First-principles data

DFT (PBEsol) gives MnFeInGa (Pmmm) a cell volume per atom of 14.3 Å^3/atom.
In experiments on unstrained Bi2S3 (Pnma), the band gap is 1.3 eV (298 K). r²SCAN+D3(BJ)-ATM predicts that bismuthinite (Bi2S3) (Pnma) (+0.75% biaxial strain in the (100) plane) has a theoretical energy gap of 1.66 eV.
MACE-MPA-0+D3(BJ) (machine-learned potential) predicts that In2Ga4NP4As (P1) has a formation enthalpy of -0.27 eV/atom.
DFT (PBEsol) predicts that RaB2H6 (R3m) has a formation enthalpy of -0.38 eV/atom.
PET-OMAD-S (machine-learned potential) predicts that Pd2AuIn (P4/mmm) has a bulk modulus K of 155 GPa.
RS-DDH predicts that BaScAgS2Te (Cmcm) has a theoretical energy gap of 1.22 eV.
DFT (PBEsol) predicts that HfZrMoZn (P4mm) (remark: without LO-TO splitting) has a highest optical phonon frequency at Γ of 217 cm⁻¹.
Experimentally, Bi2O2Se (I4/mmm) has a Young's modulus of 59.9 GPa. DFT (PBEsol) predicts that Bi2O2Se (bismuth oxyselenide) (I4/mmm) has a G_Hill of 35.78 GPa, an aggregate Young's modulus Y (VRH) of 94.43 GPa, a C11 of 163.5 GPa, a C12 of 78.30 GPa, a C13 of 47.54 GPa and a C33 of 126.1 GPa.
HSE06 hybrid DFT gives Hf2Ti2O (P4/mmm) (remark: without LO-TO splitting) a highest optical phonon frequency at Γ of 479 cm⁻¹.
r2SCAN meta-GGA gives SiSe2 (silicon(IV) selenide) (I-42d) (biaxially strained by +1.2% in the (001) plane) a strain energy Es of 0.451 meV per atom and a mean in-plane stress σ∥ (positive = tensile) of 0.255 GPa.
r²SCAN+D4 predicts that Sr2As2O2Te3 (C2/m) has a harmonic mean of the directional hole effective masses of 0.230 m_e.
DFT (PBEsol) predicts that Y3NbN4 (Cmmm) has a theoretical energy gap of 0.00 eV.
DFT (PBEsol) gives GaAl3As3Sb (Amm2) a ΘD (elastic) of 334.4 K.
r²SCAN+rVV10 gives Y2Pt2Ag (Immm) a DOS within ~0.2 eV of EF of 0.489 states/eV per atom.
r2SCAN meta-GGA predicts that Zr2PdAuCu2In2 (P-4m2) (using the Zr2PdNiCu2In2 cell parameters) has a ⟨dNN⟩ of 2.764 angstrom and an avg. NN distance at the Au site (8 neighbors) of 2.796 angstrom.
HSE06 hybrid DFT predicts that CaMnS2O8 (C2/m) (remark: doubtful: two programs disagree under PBEsol) has a lowest zone-centre optic mode frequency (negative when imaginary) of 41.55 cm⁻¹.